Compound & Space group & Theory & Shear modulus [GPa] & Modulus of elasticity in tension [GPa] \\
\hline
Li3Sb(OH)6Cl2 & P63mc & r2SCAN+rVV10 & 21 & 53 \\